PET-OMAD-S (machine-learned potential) run on TiNb₂Ir₉ (#164) finished: isotropic shear modulus μ (Hill approximation) = 188.1 GPa, aggregate Young's modulus Y (VRH) = 465.3 GPa, maximum phonon frequency at Γ (simulation cell) = 234.5 cm⁻¹, energy relative to the composition-weighted average of TiIr₃ and NbIr₃ in their Pm-3m forms = -7.457 meV atom⁻¹, Hill-averaged Poisson ratio = 0.236, polycrystalline longitudinal sound velocity = 5.383 km/s
PET-OMat-S (machine-learned potential) run on Cd₆ZnSe₇ (#160) finished: isotropic shear modulus μ (Hill approximation) = 16.21 GPa, aggregate Young's modulus Y (VRH) = 43.46 GPa, stiffness matrix element C11 = 70.20 GPa, stiffness matrix element C12 = 33.54 GPa, stiffness matrix element C13 = 30.44 GPa, stiffness matrix element C33 = 79.05 GPa
PET-MAD-S 1.6 (machine-learned potential) run on Ta2NbSi2C5 (P3m1) finished: isotropic shear modulus μ (Hill approximation) = 106.3 GPa, aggregate Young's modulus Y (VRH) = 272.8 GPa, stiffness matrix element C11 = 361.1 GPa, stiffness matrix element C12 = 112.1 GPa, stiffness matrix element C13 = 132.2 GPa, stiffness matrix element C33 = 418.8 GPa
PET-OMAD-S (machine-learned potential) run on VPd₂Au (#123) finished: isotropic shear modulus μ (Hill approximation) = 64.87 GPa, aggregate Young's modulus Y (VRH) = 174.9 GPa, stiffness matrix element C11 = 310.4 GPa, stiffness matrix element C12 = 110.4 GPa, stiffness matrix element C13 = 157.1 GPa, stiffness matrix element C33 = 259.7 GPa
SevenNet-0 (machine-learned potential) run on Mn₄Fe₂AlPb (#139) finished: isotropic shear modulus μ (Hill approximation) = 50.40 GPa, aggregate Young's modulus Y (VRH) = 135.3 GPa, maximum phonon frequency at Γ (simulation cell) = 274.0 cm⁻¹, energy relative to the composition-weighted average of Mn₂FePb and Mn₂FeAl in their P4/mmm forms = 59.01 meV atom⁻¹, Hill-averaged Poisson ratio = 0.342, polycrystalline longitudinal sound velocity = 4.911 km/s
SevenNet-l3i5 (machine-learned potential) run on CaRuRhP₂ (#119) finished: isotropic shear modulus μ (Hill approximation) = 48.48 GPa, aggregate Young's modulus Y (VRH) = 126.3 GPa, stiffness matrix element C11 = 232.1 GPa, stiffness matrix element C12 = 110.1 GPa, stiffness matrix element C13 = 66.03 GPa, stiffness matrix element C33 = 108.7 GPa
Stillinger-Weber (force field) run on Cd₄SSeTe₂ (#160) finished: isotropic shear modulus μ (Hill approximation) = 25.10 GPa, aggregate Young's modulus Y (VRH) = 64.15 GPa, stiffness matrix element C11 = 81.97 GPa, stiffness matrix element C12 = 31.10 GPa, stiffness matrix element C13 = 29.35 GPa, stiffness matrix element C33 = 90.27 GPa
r2SCAN+D3(BJ) run on PtF2Br2 (Cmmm) finished: isotropic shear modulus μ (Hill approximation) = 17.14 GPa, aggregate Young's modulus Y (VRH) = 43.03 GPa, Hill-averaged Poisson ratio = 0.255